bare Ru(0001) surface, C atom (in CH3; bonded to 3 H, and to 3 Ru of the surface; one of 3 alike) of the adsorbed product of the step AlMe2* → AlMe* + Me* (earlier: AlMe3 monomer dissociates at its bond to Me), areal coverage of 0.99 per square nanometer by PBEsol ΔSCF on r2SCAN+rVV10 geometries (remark: not checked against measurements; one Me had left the Al atom beforehand, which the equation doesn't show; the product may have lower forms) → core-level C 1s binding-energy shift (relative to C bonded to 3 H and Al in gaseous AlMe3, after adding the adsorbate-free surface's work function) -0.02 eV
SiO2 on (11-20) 4H-SiC, C atom (bonded to 1 H at 1.10 Å and 3 Si at 1.85 to 1.86 Å; bonded to the added H; 0.7 Å into the 4H-SiC from the interface) at a Si vacancy with added 2 H (charge -1; spin moment 1 μB; 2.1 Å into the 4H-SiC from the interface) in a stack by HSE06 ΔSCF (remark: atoms' shifts narrowly missed their lab check; one small model of the interface; the mean of any spin-split line) → core-level C 1s binding-energy shift (relative to the mean line inside the 4H-SiC without the defect) -0.51 eV
pristine β-Si3N4(0001), C atom (bonded to 3 H and N; C-N 1.50 Å) of intact adsorbed Ta(NMe2)5, areal coverage of 0.67 per square nanometer by HSE06 ΔSCF on r2SCAN+rVV10 geometries (remark: not checked against measurements; the surface is metastable, as it has a lower form; at best metastable, as a reacted form is lower) → core-level C 1s binding-energy shift (relative to C bonded to 3 H and N in gaseous Ta(NMe2)5) -0.29 eV
bare W(110) surface, C atom (bonded to H and 2 C, and to W of the surface; one of 2 alike) of intact adsorbed (benzene)(1,3-cyclohexadiene)ruthenium, areal coverage of 0.88 per square nanometer by RPBE ΔSCF on r2SCAN+rVV10 geometries (remark: not checked against measurements; partly dissociated, with a bond stretched by over 18%) → core-level C 1s binding-energy shift (relative to C bonded to H, 2 C and Ru in gaseous Ru(C6H6)(chd), a mean over 6 such atoms, after adding the adsorbate-free surface's work function) -1.84 eV
4H-SiC [P6_3mc, #186], Sc on the Si site neighboring Cl on the C site, 4H polytype, charge +2, on the C site with 4 Si at 1.89 Å and the Si site with 4 C at 1.88 to 1.89 Å, atom: C with 3 Si at 1.82 to 1.86 Å and 1 Sc at 2.06 Å, 2.1 Å from the defect by PBEsol ΔSCF on r2SCAN geometries (remark: such values missed their lab check) → core-level C 1s binding-energy shift (relative to the same site in the perfect crystal) -0.30 eV, core-level C 1s binding-energy shift (relative to the mean over C's sites in the perfect crystal) -0.32 eV
bare MgO(100), C atom (bonded to 2 F and C) of intact adsorbed hexafluorobutadiene, coverage 0.71 per nm² by HSE06 ΔSCF on r2SCAN+rVV10 geometries (remark: not checked against measurements; at best metastable, as a reacted form is lower; less sure, as electrons probably drifted into a level that the hole pulls down) → core-level C 1s binding-energy shift (relative to C bonded to 2 F and C in gaseous C4F6) -2.13 eV
amorphous SiO2 with 2.1 OSiMe3 and 2.1 OH per nm², C atom (in C3H6O; bonded to O and 2 C, and to C of the surface) of reacted acetone (turned into C4H9O (with CH3 from the slab, on Si)), coverage 0.69 per nm² by PBEsol ΔSCF on r2SCAN+rVV10 geometries (remark: not checked against measurements; one small patch, and a learned potential made the glass; the surface is metastable, as it has a lower form; other products may be lower) → core-level C 1s binding-energy shift (relative to C bonded to O and 2 C in gaseous acetone) -2.24 eV
hydroxyl-covered monoclinic HfO2(-111) with OH densities of 2.3 nm⁻² (terminal) and 2.3 nm⁻² (bridging), C atom (in C12H14Hf; bonded to H, 2 C and Hf; one of 8 alike) of the adsorbed product of the step O-H* + O-Hf(MeCp)2(OMe)* → (O)2Hf(MeCp)2* + MeOH (earlier: Hf(MeCp)2Me(OMe) binds at O-H and loses Me as CH4), areal coverage of 0.76 per square nanometer by HSE06 ΔSCF on r2SCAN+rVV10 geometries (remark: not checked against measurements; the product may have lower forms) → core-level C 1s binding-energy shift (relative to C bonded to H, 2 C and Hf in gaseous Hf(MeCp)2Me(OMe), a mean over 4 such atoms) -0.07 eV